{"formula": "the gas-phase dissociative ionization e⁻ + In(allyl)Me2 → InMe2 + allyl⁺ + 2 e⁻", "xc": "ωB97M-V//ωB97X-D3(BJ)", "remark": "not checked against measurements", "0 K thermochemical threshold energy [eV]": 10.10}
{"formula": "Ir(111) with adsorbed cyclo-C(CHCH)CHCHCHCH", "xc": "RPBE//rev-vdW-DF2", "remark": "the same calculation in rev-vdW-DF2 missed its lab check", "formation energy relative to CH4(g) and H2(g) [eV]": 8.32}
{"formula": "the gas-phase ion-pair formation e⁻ + SiF2Cl → SiF2⁺ + Cl⁻ + e⁻", "xc": "r²SCAN-D4//ωB97X-D3(BJ)", "remark": "not checked against measurements", "0 K thermochemical threshold energy [eV]": 9.86}
{"formula": "amorphous SiO2 with 4.1 OH per nm²", "case": "reaction O-H* + Ru(tmm)(CO)3 → O-Ru(CO)3(tmm·H)* (Ru(tmm)(CO)3 = tricarbonyl(trimethylenemethane)ruthenium) at a full inhibitor layer of HCOOH (bound by HCOOH + OH* → CHO2* + H2O; 4.1 per nm²), less one molecule per cell,, 1.45 nm² cell, gas at 10 Pa", "xc": "transition-state theory on optB88-vdW//r²SCAN+rVV10", "remark": "not checked against measurements; one patch of a glass that a learned potential made; the slab has a lower form; with estimated vibrations", "activation energy for reaction out of the adsorbed state from the Arrhenius equation at 250 °C [eV]": 1.19, "log10 of the rate constant from the adsorbed state in s⁻¹ at 250 °C": 0.4, "log10 of the backward rate constant (s⁻¹) at 250 °C": 5.4, "log10 of the one-way (forward) rate per site in s⁻¹ at 250 °C, with no reverse reaction": -6.9}
{"formula": "O vacancy in amorphous In–Ga–Zn–O with a cation ratio In:Ga:Zn of 1:1:4", "case": "realization no. 3 of the 156-atom cell", "xc": "HSE06 (relaxed in HSE06) + transition-state theory with r²SCAN prefactors", "remark": "a learned potential made the glass; not checked against measurements; the highest saddle's energy is only estimated", "base-10 logarithm of the defect diffusivity in cm²/s at 100 °C in the +2 charge state": -20.4, "base-10 logarithm of the defect diffusivity in cm²/s at 200 °C in the +2 charge state": -16.4, "base-10 logarithm of the defect diffusivity in cm²/s at 300 °C in the +2 charge state": -13.8, "base-10 logarithm of the defect diffusivity in cm²/s at 400 °C in the +2 charge state": -12.0}
{"formula": "iPrOH adsorbed on a free monolayer of WSe2", "case": "coverage 0.66 per nm², intact", "xc": "ωB97M-V//r²SCAN+rVV10", "remark": "not checked against measurements", "binding energy to the surface (negative if bound) [eV]": -0.39}
{"formula": "amorphous Si4O5N2", "case": "one CO2 molecule, at one cell's bottleneck, in a ring of 8 Si, 4 N and 4 O atoms, centred 1.93 Å from the nearest atom of the undisturbed glass, closest contact C to O 2.29 Å", "xc": "r²SCAN+rVV10", "remark": "not checked against measurements; a learned potential made the glass; for the intact gas, which may also react with the glass", "activation energy for permeation, from the gas phase to the top of the easiest path through the glass [eV]": 2.72, "bottleneck energy of the easiest diffusion path through the glass, relative to the most stable site [eV]": 3.12, "ZPE-corrected minus uncorrected permeation barrier [eV]": 0.06}
{"formula": "clean Si(111)-2×2 with adatoms", "case": "band of the rock of SiH3 bonded to Si (4 modes per cell) at the reacting site after the step Si2H6(g) → SiH3* + SiH3* (at an adatom and the nearest rest atom (bare Si and bare Si)), 1.5 nm² cell", "xc": "PBEsol", "remark": "not checked against measurements; the product may have lower forms", "infrared intensity per cell for polarization perpendicular to the surface [km/mol]": 0.1}
{"formula": "the gas-phase dissociative ionization e⁻ + MoO(OMe)2 → Mo(OMe)2 + O⁺ + 2 e⁻", "xc": "CCSD(T)//ωB97X-D3(BJ)", "remark": "not checked against measurements; a large triples correction; a ground state's spin is unsure", "0 K thermochemical threshold energy [eV]": 20.45}
{"formula": "RuO2 adsorbed on Si-precovered Ru(0001) with 15.7 Si atoms per nm²", "case": "slab cell with a surface area of 1.02 nm²", "xc": "RPBE//rev-vdW-DF2", "remark": "the same calculation in rev-vdW-DF2 missed its lab check on clean surfaces; the layer is metastable", "ΔE_ads (negative for stable adsorption) [eV]": -5.07, "ΔE_ads relative to the clean surface (positive = weaker adsorption) [eV]": -1.54}
{"formula": "AlN", "case": "oxygen–vacancy defect pair (ON–VAl), charge 0, spin 1, about Cs symmetry, nucleus: Al with 4 N at 1.83 to 1.92 Å, 4.54 Å from the atom with the most spin", "xc": "HSE06", "remark": "the isotropic part lacks core polarization", "a_iso(²⁷Al) [MHz]": -4.47, "axial hyperfine coupling constant b of ²⁷Al with A∥ = a + 2b [MHz]": 0.45}
{"formula": "gas-phase reaction Sn(NMe2)4 + H2S → Sn(NMe2)3(SH) + HNMe2", "xc": "ωB97M(2)//PBE0-D3(BJ)", "remark": "not checked against measurements", "reaction enthalpy at 298 K [kJ/mol]": -61.1}